[PET-OMat-S (machine-learned potential)] In5GaAl2As8 in Pm: formation energy = -0.29 eV per atom
[LDA] trigonal TiMoN2 in #164, (10-10) facet, film 9.9 angstroms in thickness: work function = 4.54 eV